Computed values

Crystal, Symmetry, Case, Functional, Result
La2Rh3Ni, R-3m, -, GGA-PBEsol, density of states within about 0.4 eV of the Fermi level 0.633 states/eV per atom
Co6Pd, R-3m, "Ni substituting for Co (site 1 of 3), 16.7% Ni", optPBE-vdW, density of states within about 0.4 eV of the Fermi level 1.176 states/eV per atom; spin polarisation near the Fermi level -67.99 %; net spin moment of the cell 9.185 μB; largest spin moment on one atom 1.747 μB
WIr8, I4/mmm, "point defect Cu_Ir (next to 11 Ir and 1 W), sublattice concentration 1/24", r²SCAN, density of states within about 0.4 eV of the Fermi level 0.774 states/eV per atom
Ni2CuZn5, I4/mmm, "point defect Li_Cu, sublattice concentration 1/4", r²SCAN-L, density of states within about 0.4 eV of the Fermi level 0.395 states/eV per atom
HfZr2CN2, I4/mmm, "point defect Si_C, sublattice concentration 1/5", r²SCAN, density of states within about 0.4 eV of the Fermi level 0.265 states/eV per atom
Pd4NiCuSn2, Pmmm, "point defect Pd_Sn^0, simulation box of 32 atoms", HSE12s, density of states within about 0.4 eV of the Fermi level 0.260 states/eV per atom
MoIrCo3Ni3, P-4m2, -, GGA-PBEsol, density of states within about 0.4 eV of the Fermi level 1.347 states/eV per atom; spin polarisation near the Fermi level -14.25 %; largest spin moment on one atom 0.875 μB
Ca5Bi3O12, P-62m, -, GGA-PBEsol, density of states within about 0.4 eV of the Fermi level 0.159 states/eV per atom
Hf2Ru6C, Fm-3m, -, MS-B86bl, density of states within about 0.4 eV of the Fermi level 0.942 states/eV per atom
Ti5Al2C3, R-3m, -, HSE, density of states within about 0.4 eV of the Fermi level 0.250 states/eV per atom
Sc4Ru3In, P4/mmm, "point defect Zr_Sc, sublattice concentration 1/16", HSE, density of states within about 0.4 eV of the Fermi level 0.402 states/eV per atom
Ti5In, P-62m, -, OFR2, density of states within about 0.4 eV of the Fermi level 1.131 states/eV per atom
NbPdSi, Pnma, "Li substituting for Si, 12.5% Li", rev-vdW-DF2, density of states within about 0.4 eV of the Fermi level 0.546 states/eV per atom
Pt2Te3, R-3m, "point defect Cd_Pt (next to 3 Pt and 3 Te), sublattice concentration 1/16", rVV10, density of states within about 0.4 eV of the Fermi level 0.401 states/eV per atom
MgCu4Zn3, P4/mmm, "point defect V_Zn^0 (site 2 of 3), simulation box of 32 atoms", HSE, density of states within about 0.4 eV of the Fermi level 0.223 states/eV per atom
Ba2ZnSi3, Fmmm, -, GGA-PBEsol, density of states within about 0.4 eV of the Fermi level 0.434 states/eV per atom
211 MAX phase Nb2AlC, -, "point defect Pt_Nb, sublattice concentration 1/16", r²SCAN+SOC, density of states within about 0.4 eV of the Fermi level 0.369 states/eV per atom
MgRhPdZn, F-43m, "point defect Cd_Mg, sublattice concentration 1/8", r²SCAN, density of states within about 0.4 eV of the Fermi level 0.286 states/eV per atom
Ca3Zn, Cmcm, "point defect Hf_Ca (6-fold site), sublattice concentration 1/18", MVS, density of states within about 0.4 eV of the Fermi level 0.856 states/eV per atom
Ti2MoPd, P4/mmm, "point defect Hf_Mo, sublattice concentration 1/8", MS0, density of states within about 0.4 eV of the Fermi level 0.724 states/eV per atom
Hf2Ge, I4/mcm, "point defect K_Hf, sublattice concentration 1/16", DFT-LDA, density of states within about 0.4 eV of the Fermi level 0.680 states/eV per atom
NbAu2, P6/mmm, "Ge substituting for Nb, 1 in 9", HSEsol, density of states within about 0.4 eV of the Fermi level 0.355 states/eV per atom
CaPtSi, P2_13, "point defect Ga_Si, sublattice concentration 1/16", DFT-LDA, density of states within about 0.4 eV of the Fermi level 0.311 states/eV per atom
Ag2CuSiS4, I-4, "point defect Co_Cu, sublattice concentration 1/4", r²SCAN, density of states within about 0.4 eV of the Fermi level 0.481 states/eV per atom; spin polarisation near the Fermi level 8.83 %; net spin moment of the cell 2.342 μB; largest spin moment on one atom 2.247 μB